DFT results

At the GGA-PBEsol level, BeHgMg2S4 (R3m, No. 160) shows a Debye temperature from elastic constants of 264.2 K.